Computed values

formula; symmetry; system; functional; remark; result
Si(001)–SiO2 interface; -; "Si atom (bonded to 1 N at 1.72 Å and 3 Si at 2.34 to 2.42 Å; bonded to the added N; 0.7 Å into the Si from the interface) at a Si dangling bond (backed by three Si, a model of the Pb1 centre) with added NH2 (charge 0; 0.6 Å into the amorphous SiO2 from the interface) in a stack"; PBEsol ΔSCF on HSE06 geometries; "atoms' shifts narrowly missed their lab check; one small model of the interface; the frozen core made Si's shifts 12% too large in test molecules"; "Si 2p core-level shift relative to the same atom in the defect-free structure 0.22 eV; Si 2p initial-state shift referenced to the same atom without the defect 0.16 eV; final-state contribution to the Si 2p core-level shift relative to the same atom without the defect 0.06 eV"
isolated neutral Tc–Lu diatomic system; -; lowest-lying state found, unrestricted orbitals; scalar-relativistic LDA; unlike r2SCAN's; net number of unpaired electrons at 0.4 Å 2
bixbyite In2O3; Ia-3; Ti on In's site next to interstitial O, in its lowest form at each charge; DFT (r2SCAN); "the supercell may bias an open shell's anisotropy; not checked against measurements"; "lowest principal elastic dipole moment at charge +2 and E_F = E_v (positive sign: defect expands the lattice) 0.8 eV; intermediate principal double-force moment of the defect (elastic dipole, positive = expansive), charge +2, Fermi level at the top of the valence band 2.3 eV; largest elastic dipole eigenvalue at charge +2, Fermi energy at the valence-band maximum (positive if the lattice expands) 6.4 eV"
3C-SiC (F-43m) with Te on 6.25% of the Si sites (3.0×10²¹ cm⁻³); -; periodic array of neutral dopants, at the undoped r2SCAN lattice; DFT (r2SCAN); not checked against measurements; change in Fermi level penetration into the conduction band caused by the spin–orbit interaction (undoped host, rigid-band model, matched electron concentration) 0.000 eV
zinc-blende AlP; #216; Cu_{Al} center, charge -2, defect conc. 1E20 cm-3, w/o free-carrier scattering; PBEsol (partly with r2SCAN force constants) + T-matrix and Boltzmann transport; "the same calculation in r2SCAN missed its lab check on dopants that give free carriers; the defect's scattering is probably a little low"; "lattice thermal conductivity κ_L at 300 K for a boundary mean free path of 20 nm 8.95 W/m·K; lattice thermal conductivity κ_L at 300 K for a boundary mean free path of 100 nm 17.2 W/m·K; lattice thermal conductivity κ_L at 300 K for a boundary mean free path of 1000 nm 29.2 W/m·K"
the reaction BH3* → BH2* + H* on Mo(110) precovered with 8.0 O per nm²; -; 1.12 nm² cell; RPBE//rev-vdW-DF2; the layer rearranges into a higher form than its reference, and a lower one may exist; E_TS − E_IS, with the adsorbed reactant as initial state 0.22 eV
pristine TiN(100); -; inhibitor layer of pyridine (bound by pyridine → C5H4N* + ½ H2), A = 1.78 nm² per cell; optB88-vdW//r2SCAN+rVV10; "r2SCAN+rVV10 missed its lab check on layers' densities and losses; its electronic state is in doubt"; "incremental reaction energy per molecule from 0 to 0.6 molecules per nm² -0.74 eV; incremental reaction energy per molecule from 0.6 to 1.1 molecules per nm² -0.84 eV; incremental reaction energy per molecule from 1.1 to 1.7 molecules per nm² -0.84 eV; incremental reaction energy per molecule from 1.7 to 2.2 molecules per nm² -0.88 eV; incremental reaction energy per molecule from 2.2 to 2.8 molecules per nm² -0.83 eV; incremental reaction energy per molecule from 2.8 to 3.4 molecules per nm² -0.89 eV"
Sn-doped monoclinic HfO2 (P21/c) with 6.25% of cation sites substituted; -; coherent with the (001) plane of the polar phase at -2% biaxial strain, in its own most stable orientation, one SQS supercell (Hf30Sn2O64); DFT (r2SCAN); not checked against measurements; "mean static k value at fixed strain 16.9; ε_⊥ at constant strain (long axis ∥ film normal, twofold axis in the film plane) 14.7; mean optical dielectric constant 4.57; lowest principal clamped static permittivity ε^S 14.1; intermediate principal component of the static permittivity tensor (clamped) 17.9; largest principal low-frequency dielectric constant, clamped (fixed strain) 18.7"
clean Al(111) surface after uptake of 7.3 S atoms/nm²; -; surface area of 0.83 nm² per cell; r2SCAN+rVV10; "a rebuilt layer, which a real surface needn't reach; from a provisional projection"; "avg. ICOHP(Al–Al) of intact backbonds before modification (lifted surface Al bound to 4 added S) -2.22 eV; ICOHP_avg of the unbroken back bonds to Al following modification (raised surface Al bearing 4 added S) -0.46 eV"
amorphous InGaZnO4; -; "O atom (neighbours Ga at 1.81 Å (which has 4 O), Zn at 1.97 Å (5 O), In at 2.10 Å (5 O); 3.6 Å from the defect) at interstitial H (charge -1; as H on metal; nearest metals Ga at 1.6 Å, Zn at 1.7 Å, In at 2.9 Å, Zn at 3.0 Å and Zn at 3.5 Å)"; r2SCAN ΔSCF; "not checked against measurements; a learned potential made the glass; usually not the lowest form at this charge; includes a lasting rearrangement of the glass; without the cell's charged background, about 0.2 eV higher per unit of positive charge"; ΔBE(O 1s) relative to the O mean in the defect-free film -0.17 eV
gas-phase dissociation [(InI3)2]⁻ → InI3⁻ + InI3; -; -; ωB97M-V//ωB97X-D3(BJ); not checked against measurements; energy change on dissociation at 0 K 1.35 eV
Si(111) terminated with one H per outermost Si atom; -; etch step (*Si)3SiF + F(g) → (*Si)2SiF2 + *Si• (F• breaking the Si-Si back bond), surface area of 1.15 nm² per cell; HSE06-D3(BJ)//r2SCAN+rVV10; "this method missed its lab check on barriers; a barrierless path may exist; its electronic state is in doubt; semilocal DFT tends to lower or remove radicals' barriers; the etchant has already bound at the start; the saddle covers only part of the step; the saddle may be that of another motion"; barrier for the reverse step, starting from an intermediate 0.95 eV